Simulation summary

We ran harmonic transition-state theory on rev-vdW-DF2 on the reaction Ru(acac)2(CO)2* → Ru(CH3C(O)CHC(CH2)O)(acac)(CO)2* + H* on Ru(0001) precovered with 1.3 acac per nm² (1.59 nm² cell, acac: acetylacetonate) (remark: this method missed its lab check on clean surfaces' barriers; the barrier may be too high, as the path starts above the reactants' lowest state; may be too fast, as any rise to the separated fragments isn't counted) and found that its log10(k$_f$/s⁻¹) at 200 °C is 8.0, its log10(k$_f$/s⁻¹) at 300 °C is 8.9 and its log10(k$_f$/s⁻¹) at 400 °C is 9.6.
We ran harmonic transition-state theory on r2SCAN+rVV10//rev-vdW-DF2 on Ir(211): IrO(acac)* -> IrO* + acac* (acac: acetylacetonate) (remark: the same calculation in rev-vdW-DF2 missed its lab check on barriers; the barrier may be too low, as DFT didn't follow the whole path) and found that its log10(k$_f$/s⁻¹) at 200 °C is 6.5, its log10(k$_f$/s⁻¹) at 300 °C is 7.6, its log10(k$_f$/s⁻¹) at 400 °C is 8.3 and its log10 of the site-normalized backward rate constant in s⁻¹ at unit coverages, 300 °C is 1.6.
We ran harmonic transition-state theory on RPBE//rev-vdW-DF2 on MoI$_2$* → MoI* + I* on Mo(110) precovered with 10.7 N/nm² (1.12 nm² cell) (remark: the surface itself rearranges; the layer has a lower arrangement that the search missed; the barrier may be too high, as the path starts above the reactants' lowest state; the layer rearranges into a higher form than its reference, and a lower one may exist) and found that its log10(k$_f$/s⁻¹) at 200 °C is -11.0, its log10(k$_f$/s⁻¹) at 300 °C is -6.9 and its log10(k$_f$/s⁻¹) at 400 °C is -4.1.
We ran harmonic transition-state theory on optB88-vdW//rev-vdW-DF2 on SiH$_2$F(ads) → SiHF(ads) + H(ads) on Si-terminated tetragonal MoSi$_2$(112) (remark: the same calculation in rev-vdW-DF2 missed its lab check on barriers; the path may rise further; only an estimate, as no saddle converged) and found that its log10(k$_f$/s⁻¹) at 200 °C is 6.1, its log10(k$_f$/s⁻¹) at 300 °C is 7.1, its log10(k$_f$/s⁻¹) at 400 °C is 7.9 and its log10 of the site-normalized backward rate constant in s⁻¹ at unit coverages, 300 °C is 5.5.
We ran harmonic transition-state theory on RPBE//rev-vdW-DF2 on the elementary step CH$_3$NC(CH$_2$)NCH$_3$* + * → CH$_3$NC(CH$_2$)NCH$_2$* + H* on NiSi$_2$(111) with Si termination (remark: the barrier may be too low, as DFT didn't follow the whole path) and found that its log10(k$_f$/s⁻¹) at 200 °C is 2.0, its log10(k$_f$/s⁻¹) at 300 °C is 4.0, its log10(k$_f$/s⁻¹) at 400 °C is 5.4 and its log10 of the site-normalized backward rate constant in s⁻¹ at unit coverages, 300 °C is 6.6.
We ran harmonic transition-state theory on optB88-vdW//rev-vdW-DF2 on scission of surface-bound CCCHCH(O)O into surface-bound CHCC and HCOO on W(110) (remark: the same calculation in rev-vdW-DF2 missed its lab check on barriers) and found that its log10(k$_f$/s⁻¹) at 200 °C is 1.8, its log10(k$_f$/s⁻¹) at 300 °C is 4.0, its log10(k$_f$/s⁻¹) at 400 °C is 5.5 and its log10 of the site-normalized backward rate constant in s⁻¹ at unit coverages, 300 °C is 4.4.
When Rh(C$_2$H$_4$)* → Rh* + C$_2$H$_4$* on the Rh(111) surface is calculated with harmonic transition-state theory on r2SCAN+rVV10//rev-vdW-DF2 (remark: the same calculation in rev-vdW-DF2 missed its lab check on barriers; the slab's lower magnetic state isn't used), the log10(k$_f$/s⁻¹) at 200 °C is 7.4, the log10(k$_f$/s⁻¹) at 300 °C is 8.2, the log10(k$_f$/s⁻¹) at 400 °C is 8.8 and the log10 of the site-normalized backward rate constant in s⁻¹ at unit coverages, 300 °C is 11.1.
We ran harmonic transition-state theory on r2SCAN+rVV10//rev-vdW-DF2 on the elementary step *Al(N(CH$_3$)$_2$)2 → *Al(N(CH$_3$)$_2$) + *N(CH$_3$)$_2$ over the Al–Ni-terminated NiAl (110) facet (remark: the same calculation in rev-vdW-DF2 missed its lab check on barriers) and found that its log10(k$_f$/s⁻¹) at 200 °C is 2.4, its log10(k$_f$/s⁻¹) at 300 °C is 4.4, its log10(k$_f$/s⁻¹) at 400 °C is 5.8 and its log10 of the site-normalized backward rate constant in s⁻¹ at unit coverages, 300 °C is 10.2.